Calculated properties

According to r2SCAN meta-GGA, Mn substituting for Si at the (114)[1-10] symmetric tilt grain boundary in C11b MoSi2 (substituting for Si 0.7 Å from the boundary plane, one solute atom per 0.81 nm²) (remark: not checked against measurements) has a ΔE<sub>seg</sub> from a substitutional site in bulk MoSi<sub>2</sub> (negative = attractive) of -0.54 eV. According to r2SCAN meta-GGA, Al substituting for Si at the coincidence interface of tetragonal MoSi<sub>2</sub>(110) with bcc Ta(110) (Γ = 1/1.06 atoms/nm², 3:7 interface supercell, twisted by 24.7°, Ta lattice strained 1.4% and -3.1%) (remark: not checked against measurements; an idealized interface, with no sites tried inside the Ta) has a solute segregation energy to the energetically preferred site from a substitutional site in bulk MoSi<sub>2</sub> (negative if bound) of 0.16 eV.